DFT results

aqueous In(OH)2(H2O)-OZn(OH)(H2O)2 (before any attack on the bond shown by the dash) was studied in B3LYP-D4/C-PCM, where its In-O distance (bond to the leaving group) equals 2.133 Å.
the homogeneous gas-phase protolytic reaction between In(CH₃O)₂(CH₃) and CH₃OH producing In(CH₃O)₃ and CH₄ was studied in ωB97X-D3(BJ), where its In-O distance (new bond in the first product) equals 1.97 Å, its In-O Mayer bond order (new bond in the first product) equals 0.96, its Hirshfeld charge on the In in the first product equals 0.81 e, its H-C distance (new bond in the second product) equals 1.10 Å and its H-C Mayer bond order (new bond in the second product) equals 1.00.
Within B3LYP-D4/C-PCM, the first transition state in the aqueous cleavage of the In-O bond of [In(OH)3-OSi(OH)3]⁻ (a cluster model of a silicate of In) by H3PO4 (3 further explicit waters, etchant at 1 mol/L, a path on which the metal first binds the new group; at this point: In-O forms and In-O breaks) is found to have a In-O distance (bond to the leaving group) of 2.113 Å, a magnitude of the imaginary frequency of 61 cm-1, a In-O distance (forming bond) of 2.342 Å and an angle between the forming bond and the bond to the leaving group of 88 degrees.